Simulation summary

crystal & space group & case & method & remark & result & experiment \\
\hline
(001)-oriented RuCoSi2 surface & P2_1, monoclinic & slab thickness = 13.7 Å & PBEsol & - & E_vac − EF 4.60 eV & - \\
Sr4HfZr3O12 & P4/m, tetragonal & - & PBEsol & - & mixing enthalpy with respect to I4/mcm SrHfO3 and I4/mcm SrZrO3 0.242 meV atom⁻¹ & - \\
TaNbC & P3m1 & neutral C vacancy, 27-atom cell & PBE & - & DOS near EF (about ±0.4 eV) 0.554 states/eV per atom & - \\
SbAsO4 & P2_1/m, monoclinic & - & LDA & doubtful: it includes the strain energy of another functional's geometry & formation energy from the elements -1.46 eV per atom & - \\
roquesite (CuInS2) & - & (110) surface, slab thickness = 9.9 Å & PBE & - & E_vac − E_VBM 5.11 eV & CuInS2 (I-42d): ionisation energy 5.05 eV \\
WMoSi4 & C2/m & (100) surface, 7.8 Å film & optB88-vdW & doubtful: it includes the strain energy of another functional's geometry & surface formation energy 2.36 J/m2 & - \\
(11-20)-oriented MgReN2 surface & P6_3/mmc, hexagonal & slab thickness = 4.3 Å & r2SCAN & - & E_vac − EF 4.06 eV & - \\
BiSbTe3 & P2/m & - & PET-MAD-S 1.6+D3(BJ) (machine-learned potential) & - & GH 15.69 GPa; Hill-averaged Young's modulus 39.70 GPa; VRH Poisson's ratio 0.265 & - \\
(010)-oriented brookite TiO2 surface & Pbca, orthorhombic & slab thickness = 13.9 Å & HSE06 & - & electron affinity χ 5.11 eV & TiO2 (rutile, P42/mnm): electron affinity 4 eV (single crystal, derived from Au barrier height, assuming effective mass 9 m0, Au Schottky barrier) \\
FeCoPt & P3m1, trigonal & - & PBEsol & - & DOS near EF (about ±0.2 eV) 1.186 states/eV per atom; mean carrier speed at the Fermi energy 2.716 10⁵ m/s; spin polarisation of the electronic states near the Fermi level -65.24 %; highest spin magnetic moment among all atomic sites 2.690 μ_B & - \\
TaSiAs & P4/nmm & (100) surface, 8.7 Å film & r2SCAN & - & avg. NN distance rNN 2.572 angstrom; slab thickness d between the centres of the outermost atoms 7.026 angstrom; shortest interatomic distance 2.460 angstrom & - \\
Ag4Te3 & R-3m & - & PBEsol & - & unit-cell parameter a 4.188 angstrom; c lattice constant 32.43 angstrom; theoretical density 8.235 g/cm3; avg. NN distance rNN 2.846 angstrom; shortest interatomic distance 2.799 angstrom & - \\